Simulation summary

formula; symmetry; method; shear modulus [GPa]; Young's modulus [GPa]
MoSiO₂(PO₄); P2₁/c; r²SCAN+U+rVV10; 59; 148
CuMn₁₄Se₁₄At; I-4; DFT (r2SCAN); 14; 39